Computed values

ZrTa2C [Cmmm], (100) surface, 9.6 Å film by r2SCAN+rVV10 (remark: doubtful: it includes the strain energy of another functional's geometry) → γ_surf 2.53 J/m²
tetragonal Ge2Hf2Nb [P4/mbm, tetragonal] by HSE06 hybrid DFT → DOS within ~0.4 eV of EF 0.356 states/eV per atom
wurtz-stannite CdCu2S4Sn, phosphorus on the sulfur site (P_S) (site 1 of 3), 1/16 substitution by r2SCAN+D3(BJ) → substitutional energy 1.41 eV
tetragonal AlCs2F5 [P4/mmm, tetragonal], gallium on the aluminum site (Ga_Al), 1/4 substitution by DD-r2SCANH → calculated widest DOS gap near the Fermi level EF 11.41 eV, calculated electronic gap between occupied and empty levels 11.41 eV
monoclinic Ni2PdSn4 [C2/m, monoclinic], (110) facet, t_film = 11.6 Å by HSE06 hybrid DFT → workfunction 4.49 eV
tetragonal Ba2MgSr [P4/mmm, tetragonal], lead on the magnesium site (Pb_Mg), 1/8 substitution by r2SCAN meta-GGA → substitutional energy -1.63 eV
monoclinic AlAsSe3 [C2/m, monoclinic] by r2SCAN+D3(BJ) → a 17.18 Å, b-axis length 3.517 Å, unit-cell parameter c 10.07 Å
orthorhombic Fe2Pt3 [Fdd2, orthorhombic], (100) facet, t_film = 4.6 Å by DFT (PBEsol) → workfunction 5.37 eV